Calculated properties

In the lab, ZnS (zincblende, F-43m) shows an electron affinity of 3.9 eV. HSE06@PBE gives the (10-10) hexagonal ZnS surface (13.1 Å slab) an electron affinity of 3.30 eV.
PBE predicts that a (10-11) thin film of CaZn<sub>2</sub>Sb<sub>2</sub> (ca. 14 Å thick, outermost zinc exchanged for tin) has a calculated smallest direct gap of 0.416 eV.
PBEsol gives the (010) surface of In4AlP4Sb in Cm (4.2 Å film) a calculated band gap of 1.77 eV.
LDA gives tin on the gallium site in GaAs in P-3m1, trigonal (1/18 substitution) a density of states within about 0.4 eV of the Fermi level of 0.481 states/eV per atom.
PBE predicts that the (100) ordered TiGe<sub>0.5</sub>Si<sub>1.5</sub> surface in C2, monoclinic (6.3 Å slab) (remark: doubtful: it includes the strain energy of another functional's geometry) has a surface energy of 1.74 J/m².
SevenNet-0 (machine-learned potential) predicts that a neutral missing zirconium atom in Hf<sub>2</sub>ZrCN<sub>2</sub> in I4/mmm, tetragonal (30-atom supercell, elemental reference states) has a formation energy of 4.49 eV.
PBE+D3(BJ) gives a free-standing 2D crystal of ordered Hf<sub>0.75</sub>Zr<sub>0.25</sub>Se<sub>2</sub> in P2/m, monoclinic (number of layers: 2) an ionization potential of 5.45 eV.
LDA gives a free-standing 2D crystal of Janus SnSSe in P3m1, trigonal (number of layers: 4) (remark: doubtful) an electron affinity of 5.25 eV.
MACE-MPA-0 (machine-learned potential) predicts that ordered Hf<sub>0.8</sub>Zr<sub>0.2</sub>N in Immm, orthorhombic has a bulk modulus of 273 GPa.
LDA predicts that WO<sub>2</sub> in Fddd, orthorhombic has a density of states within about 0.4 eV of the Fermi level of 0.278 states/eV per atom.
vdW-DF-cx gives CaCdC<sub>2</sub>O<sub>6</sub> in R-3, rhombohedral a calculated widest gap near the Fermi level of 3.606 eV and a calculated gap between filled and empty levels of 3.606 eV.
GFN1-xTB (tight binding) gives hexagonal-diamond Ge in P63/mmc a density of states within about 0.4 eV of the Fermi level of 0.092 states/eV per atom.